DFT results

According to r2SCAN, AgMg2AlSe4 (silver magnesium aluminum selenide) [I-42m] has a formation energy of -1.1 eV per atom.

According to r2SCAN, the (001) surface of Ti2V2Ni intermetallic [I4/mmm] (no spin) has a surface energy of 2.2 J/m².

At the Eliashberg theory (on r2SCAN's linear response, with PBEsol's spin-orbit correction) level, Rh5Pt2 [I4/mmm] shows a product of λ and the phonons' mean square energy in r2SCAN, with any correction for spin-orbit coupling of 168 meV² and a logarithmic mean energy of the phonons that couple in r2SCAN, with any correction for spin-orbit coupling of 18.0 meV.

According to the Boltzmann equation for a metal (on r2SCAN's electron-phonon coupling, with PBEsol's spin-orbit correction), PdTe5 [P2/m] has a mean free path of electrons at 300 K in r2SCAN, with any correction for spin-orbit coupling of 4.7 nm, a phonon-limited resistivity at 300 K of 53.22 μΩ cm, a resistivity at 300 K of a square wire 8 nm wide in r2SCAN, with any correction for spin-orbit coupling of 58.4 μΩ cm, a Drude lifetime of the electrons at 300 K in r2SCAN, with any correction for spin-orbit coupling of 6.3 fs, a ratio of the highest to the lowest resistivity by direction in r2SCAN, with any correction for spin-orbit coupling of 5.19 and a phonon-limited resistivity at 300 K along the best direction in r2SCAN, with any correction for spin-orbit coupling of 38.85 μΩ cm.

According to derived from AMSET without the carriers' screening of phonons (r2SCAN's bands fitted to HSE06's, with spin-orbit coupling), and from the phonons' Boltzmann equation (r2SCAN), Cu2GaAlTe4 [I-4] (temperature: 300) has a peak figure of merit with electrons at 900 K for the lattice scaled from 300 K of 0.459.

At the r2SCAN level, Nd3As2Se [Immm] shows a bulk modulus of 77 GPa.

According to r2SCAN, Ag2TiIn intermetallic [Fm-3m] has a shear modulus of 24 GPa and a Young's modulus of 67 GPa.

At the r2SCAN level, FeAl3Si2 (iron aluminum silicide) [I4cm] shows a magnetic moment of 0.0 μB per atom.